DFT results

1. Co5As (#65): MACE-MPA-0 (machine-learned potential) volume 11 Å³ per atom